Calculated properties

1. NbPtAl₂ in P4/mmm, ε_[001] = -1.5%, uniaxial: WC electronic density of states near the Fermi level (within about 0.2 eV) 0.440 states/eV per atom, average electron speed at the Fermi level 4.445 10⁵ m/s, energy relative to the unstrained structure 0.516 meV atom⁻¹, uniaxial stress (+ tensile, − compressive) -0.661 GPa
2. Ag₈Al in I4/mmm, +1.5% (110) biaxial strain: r²SCAN electronic density of states near the Fermi level (within about 0.2 eV) 0.268 states/eV per atom, energy relative to the unstrained structure 2.107 meV atom⁻¹, avg. in-plane stress (+ = tension) 1.319 GPa
3. Ba₂IrCu in R3m, at 1 GPa: PBEsol electronic density of states near the Fermi level (within about 0.2 eV) 0.419 states/eV per atom, average electron speed at the Fermi level 2.822 10⁵ m/s
4. Ba₂SrCd₂ in P-3m1, with the lattice vectors of Ba₂SrIn₂: PBEsol electronic density of states near the Fermi level (within about 0.2 eV) 1.209 states/eV per atom, direction-averaged Drude plasma frequency 2.849 eV, in-plane Drude plasma frequency 2.679 eV, c-axis unscreened plasma energy 3.163 eV, direction-averaged ρλ 20.55 10⁻¹⁶ Ω m², (ρλ)_ab 22.80 10⁻¹⁶ Ω m²
5. La₃CSb in Pm-3m: HISS+SOC electronic density of states near the Fermi level (within about 0.2 eV) 0.572 states/eV per atom
6. Pt₂Fe₇ in P-31m: r²SCAN electronic density of states near the Fermi level (within about 0.2 eV) 0.505 states/eV per atom, spin polarization near E_F -43.50 %, largest single-site spin moment (m_max) 3.051 Bohr magnetons
7. BaPtAl3 in I4mm, on the lattice of BaPtSi3: LDA electronic density of states near the Fermi level (within about 0.2 eV) 0.621 states/eV per atom
8. CaPtSiN in P4/nmm: r²SCAN electronic density of states near the Fermi level (within about 0.2 eV) 0.187 states/eV per atom
9. Eu₂Cu₂SiGe in P-6m2: PBEsol+SOC electronic density of states near the Fermi level (within about 0.2 eV) 2.139 states/eV per atom, largest single-site spin moment (m_max) 6.350 Bohr magnetons, maximum absolute m_orb over all atomic sites 0.568 Bohr magnetons
10. Zr₆CdAg in Pm-3: HSE06 electronic density of states near the Fermi level (within about 0.2 eV) 0.819 states/eV per atom
11. CaRuPdIn in F-43m: MS2 electronic density of states near the Fermi level (within about 0.2 eV) 0.614 states/eV per atom, average electron speed at the Fermi level 4.727 10⁵ m/s
12. LiAg2Si in Fm-3m, on the lattice of LiCu2Si: PBEsol electronic density of states near the Fermi level (within about 0.2 eV) 0.191 states/eV per atom, average electron speed at the Fermi level 12.50 10⁵ m/s, direction-averaged Drude plasma frequency 8.318 eV, direction-averaged ρλ 8.980 10⁻¹⁶ Ω m²
13. Mg₂WRh₃ in P4/mmm: r²SCAN electronic density of states near the Fermi level (within about 0.2 eV) 0.589 states/eV per atom, direction-averaged Drude plasma frequency 5.887 eV, in-plane Drude plasma frequency 6.039 eV, c-axis unscreened plasma energy 5.569 eV, direction-averaged ρλ 8.407 10⁻¹⁶ Ω m², (ρλ)_ab 7.991 10⁻¹⁶ Ω m²
14. Cu5S2SeTe2 in R3m: PBEsol electronic density of states near the Fermi level (within about 0.2 eV) 0.711 states/eV per atom
15. MgRh₂PtB in P4/mmm: LDA electronic density of states near the Fermi level (within about 0.2 eV) 0.727 states/eV per atom
16. WPt₃Cu₂ in P4/mmm: PBEsol electronic density of states near the Fermi level (within about 0.2 eV) 0.569 states/eV per atom, Hill shear modulus 102.7 GPa, VRH-averaged elastic modulus E 270.5 GPa, elastic stiffness coefficient c11 416.5 GPa, elastic stiffness coefficient c12 144.8 GPa, elastic stiffness coefficient c13 203.1 GPa
17. rocksalt TaC in Fm-3m, +0.8% (110) biaxial strain: HSE03+SOC electronic density of states near the Fermi level (within about 0.2 eV) 0.266 states/eV per atom, average electron speed at the Fermi level 11.29 10⁵ m/s, energy relative to the unstrained structure 3.075 meV atom⁻¹, avg. in-plane stress (+ = tension) 5.570 GPa
18. V3GaO6 in R3, on the lattice of ScV3O6: SOGGA electronic density of states near the Fermi level (within about 0.2 eV) 0.739 states/eV per atom, spin polarization near E_F 99.67 %, largest single-site spin moment (m_max) 1.873 Bohr magnetons
19. Cd₂Ni₃Si in R-3m: LDA electronic density of states near the Fermi level (within about 0.2 eV) 0.388 states/eV per atom
20. TiRu₂IrAl₂ in Cmmm: HSE06 electronic density of states near the Fermi level (within about 0.2 eV) 0.231 states/eV per atom
21. MgLa2Al in Fm-3m: WC electronic density of states near the Fermi level (within about 0.2 eV) 0.812 states/eV per atom, average electron speed at the Fermi level 2.941 10⁵ m/s
22. LaPtAs in I4₁md, +3% (110) biaxial strain: WC electronic density of states near the Fermi level (within about 0.2 eV) 0.500 states/eV per atom
23. Sr2Pd2Ag in Immm: r²SCAN electronic density of states near the Fermi level (within about 0.2 eV) 0.307 states/eV per atom
24. SrTiIr in P4/nmm: r²SCAN electronic density of states near the Fermi level (within about 0.2 eV) 1.042 states/eV per atom, direction-averaged Drude plasma frequency 2.675 eV, in-plane Drude plasma frequency 3.150 eV, c-axis unscreened plasma energy 1.271 eV, direction-averaged ρλ 18.74 10⁻¹⁶ Ω m², (ρλ)_ab 13.84 10⁻¹⁶ Ω m²
25. VW3CN3 in Pmm2: HSE06 electronic density of states near the Fermi level (within about 0.2 eV) 0.350 states/eV per atom
26. YTi2N3 in P-3m1: HSE06 electronic density of states near the Fermi level (within about 0.2 eV) 0.277 states/eV per atom, Hill shear modulus 160.5 GPa, VRH-averaged elastic modulus E 397.0 GPa, elastic stiffness coefficient c11 432.9 GPa, elastic stiffness coefficient c12 116.6 GPa, elastic stiffness coefficient c13 175.7 GPa
27. Sr2Cu3Ge in R-3m: optB88-vdW electronic density of states near the Fermi level (within about 0.2 eV) 0.514 states/eV per atom
28. ZrIrCu in Cmcm, at 20 GPa: PBEsol electronic density of states near the Fermi level (within about 0.2 eV) 0.552 states/eV per atom
29. CaAg₂Ge₂ in I4/mmm, with the lattice vectors of CaNi₂Ge₂: r²SCAN electronic density of states near the Fermi level (within about 0.2 eV) 0.226 states/eV per atom, direction-averaged Drude plasma frequency 6.135 eV, in-plane Drude plasma frequency 5.747 eV, c-axis unscreened plasma energy 6.846 eV, direction-averaged ρλ 13.56 10⁻¹⁶ Ω m², (ρλ)_ab 15.45 10⁻¹⁶ Ω m²
30. ZrVS₃Se in P3m1, with the lattice vectors of ZrSnS₃Se: rev-vdW-DF2 electronic density of states near the Fermi level (within about 0.2 eV) 0.610 states/eV per atom, spin polarization near E_F 88.53 %, largest single-site spin moment (m_max) 1.274 Bohr magnetons
31. SrPd₂GeP in I4mm: SCAN electronic density of states near the Fermi level (within about 0.2 eV) 0.434 states/eV per atom
32. Y₂InCu₃ in P4mm, with the lattice vectors of Y₂AgCu₃: LAK electronic density of states near the Fermi level (within about 0.2 eV) 0.469 states/eV per atom